When a neutral C vacancy (site 2 of 2) in Ta3Nb2VC6 [C2/m] (36-atom cell, from the pure elements) is calculated with r²SCAN+SOC, the formation energy is 0.46 eV.